Simulation summary

Hf1 Sn2 Te6 (C2/m), -1% [001] uniaxial strain
functional: HSE06+D3(BJ)
calculated band gap: 0.00 eV

Pt3 Se7 Te1 Ti1 (Cm), -0.8% (001) biaxial strain
functional: BEEF-vdW
remark: doubtful: it relaxed to a cell whose proportions differ from the given one's by over 8%
volume: 25.1 Å³/atom